DFT results

formula; space group; system; method; remark; isotropic ¹³C hyperfine coupling a [MHz]; axial ¹³C hyperfine coupling b (A∥ = a + 2b) [MHz]; net spin on the atom (in its Voronoi cell) [electrons]; net s spin on the atom (in its PAW sphere) [electrons]; net p spin on the atom (in its PAW sphere) [electrons]
4H-SiC; P63mc; Be on Si's site next to Mg on Si's site, 4H polytype, charge -1, spin 1/2, on the hexagonal site of Si and the hexagonal site of Si, about C1 symmetry, nucleus: C with 3 Si at 1.83 to 1.85 Å and 1 Mg at 2.12 Å, 3.38 Å from the atom with the most spin; HSE06; may be spin-contaminated; 22.1; 14.0; 0.142; 0.006; 0.081
cubic diamond (C); -; Cd_C, charge +1, spin 3/2, about Td symmetry, nucleus: C with 3 C at 1.49 Å and 1 Cd at 1.92 Å, with the most spin, mean of 4 alike; HSE06; -; 18.8; 17.6; 0.435; 0.017; 0.291